First-principles data

compound & symmetry & system & theory & remark & result \\
\hline
BaSr3Bi2O & I4mm & holes & HSE06+SOC & - & Seebeck coefficient α for a doping density of 1e+18/cm³ at 900 K 376 μV/K; Seebeck coefficient α for a doping density of 1e+19/cm³ at 900 K 312 μV/K; Seebeck coefficient α for a doping density of 1e+20/cm³ at 900 K 136 μV/K \\
orthorhombic Al$_{2}$Se$_{2}$S & Imm2, no. 44 & n-type carriers & HSE06+SOC & - & Seebeck coefficient α for a doping density of 1e+18/cm³ at 900 K -604 μV/K; Seebeck coefficient α for a doping density of 1e+19/cm³ at 900 K -408 μV/K; Seebeck coefficient α for a doping density of 1e+20/cm³ at 900 K -226 μV/K; Seebeck coefficient α for a doping density of 1e+21/cm³ at 900 K -89 μV/K \\
triclinic Ge$_{7}$Si$_{25}$ & P1, no. 1 & n-type carriers & r2SCAN+SOC & The undoped crystal's own electrons and holes change the coefficient by 10 μV/K or more up to 10¹⁹ per cm³ at 900 K, and the second set's often at heavier doping and lower temperature too. Those values hang on the gap, and on giving electrons and holes the same relaxation time. r2SCAN usually makes a gap too narrow. HSE06 gives these bands a gap of 1.04 eV & Seebeck coefficient α for a doping density of 1e+18/cm³ at 900 K -187 μV/K; Seebeck coefficient α for a doping density of 1e+19/cm³ at 900 K -432 μV/K; Seebeck coefficient α for a doping density of 1e+20/cm³ at 900 K -262 μV/K; Seebeck coefficient α for a doping density of 1e+21/cm³ at 900 K -99 μV/K \\
orthorhombic indium(III) phosphate & Pnma, no. 62 & n-type carriers & r2SCAN+SOC & - & Seebeck coefficient α for a doping density of 1e+18/cm³ at 900 K -523 μV/K; Seebeck coefficient α for a doping density of 1e+19/cm³ at 900 K -327 μV/K; Seebeck coefficient α for a doping density of 1e+20/cm³ at 900 K -147 μV/K \\
monoclinic barium strontium palladium oxide BaSrPdO$_{3}$ & C2/m, no. 12 & holes & r2SCAN+SOC & The undoped crystal's own electrons and holes change the coefficient by 10 μV/K or more up to 10¹⁹ per cm³ at 600 K and up to 10²⁰ at 900 K, and the second set's often at heavier doping and lower temperature too. Those values, of which some even have their sign reversed, hang on the gap, and on giving electrons and holes the same relaxation time. r2SCAN usually makes a gap too narrow. HSE06 gives these bands a gap of 2.01 eV & Seebeck coefficient α for a doping density of 1e+18/cm³ at 900 K -264 μV/K; Seebeck coefficient α for a doping density of 1e+19/cm³ at 900 K -198 μV/K; Seebeck coefficient α for a doping density of 1e+20/cm³ at 900 K 282 μV/K; Seebeck coefficient α for a doping density of 1e+21/cm³ at 900 K 214 μV/K \\
tetragonal lutetium oxybromide & P4/nmm, no. 129 & n-type carriers & r2SCAN+SOC & - & Seebeck coefficient α for a doping density of 1e+18/cm³ at 900 K -590 μV/K; Seebeck coefficient α for a doping density of 1e+19/cm³ at 900 K -393 μV/K; Seebeck coefficient α for a doping density of 1e+20/cm³ at 900 K -212 μV/K; Seebeck coefficient α for a doping density of 1e+21/cm³ at 900 K -118 μV/K \\
triclinic rhenium ditelluride & P$\bar{1}$, no. 2 & holes & HSE06+SOC & - & Seebeck coefficient α for a doping density of 1e+18/cm³ at 900 K 309 μV/K; Seebeck coefficient α for a doping density of 1e+19/cm³ at 900 K 444 μV/K; Seebeck coefficient α for a doping density of 1e+20/cm³ at 900 K 271 μV/K; Seebeck coefficient α for a doping density of 1e+21/cm³ at 900 K 89 μV/K \\
Ba3Sc2O5S & P4/mmm & holes & r2SCAN+SOC & - & Seebeck coefficient α for a doping density of 1e+18/cm³ at 900 K 742 μV/K; Seebeck coefficient α for a doping density of 1e+19/cm³ at 900 K 543 μV/K; Seebeck coefficient α for a doping density of 1e+20/cm³ at 900 K 347 μV/K; Seebeck coefficient α for a doping density of 1e+21/cm³ at 900 K 161 μV/K \\
kaolinite Al$_{2}$Si$_{2}$O$_{5}$(OH)$_{4}$ & - & n-type carriers & r2SCAN+SOC & - & Seebeck coefficient α for a doping density of 1e+18/cm³ at 900 K -544 μV/K; Seebeck coefficient α for a doping density of 1e+19/cm³ at 900 K -348 μV/K; Seebeck coefficient α for a doping density of 1e+20/cm³ at 900 K -164 μV/K \\
orthorhombic cadmium beryllium oxide Cd$_{3}$BeO$_{4}$ & Pmn2$_{1}$, no. 31 & n-type carriers & r2SCAN+SOC & The undoped crystal's own electrons and holes change the coefficient by 10 μV/K or more up to 10¹⁸ per cm³ at 900 K, and the second set's often at heavier doping and lower temperature too. Those values hang on the gap, and on giving electrons and holes the same relaxation time. r2SCAN usually makes a gap too narrow. HSE06 gives these bands a gap of 1.84 eV & Seebeck coefficient α for a doping density of 1e+18/cm³ at 900 K -413 μV/K; Seebeck coefficient α for a doping density of 1e+19/cm³ at 900 K -246 μV/K; Seebeck coefficient α for a doping density of 1e+20/cm³ at 900 K -97 μV/K \\
triclinic ZnInAlTe$_{3}$Se & P1, no. 1 & n-type carriers & HSE06+SOC & - & Seebeck coefficient α for a doping density of 1e+18/cm³ at 900 K -619 μV/K; Seebeck coefficient α for a doping density of 1e+19/cm³ at 900 K -422 μV/K; Seebeck coefficient α for a doping density of 1e+20/cm³ at 900 K -235 μV/K; Seebeck coefficient α for a doping density of 1e+21/cm³ at 900 K -93 μV/K \\
orthorhombic strontium tin sulfide SrSnS$_{3}$ & Pnma, no. 62 & n-type carriers & r2SCAN+SOC & The undoped crystal's own electrons and holes change the coefficient by 10 μV/K or more up to 10¹⁸ per cm³ at 900 K, and the second set's often at heavier doping and lower temperature too. Those values hang on the gap, and on giving electrons and holes the same relaxation time. r2SCAN usually makes a gap too narrow. HSE06 gives these bands a gap of 1.61 eV & Seebeck coefficient α for a doping density of 1e+18/cm³ at 900 K -599 μV/K; Seebeck coefficient α for a doping density of 1e+19/cm³ at 900 K -465 μV/K; Seebeck coefficient α for a doping density of 1e+20/cm³ at 900 K -270 μV/K; Seebeck coefficient α for a doping density of 1e+21/cm³ at 900 K -96 μV/K \\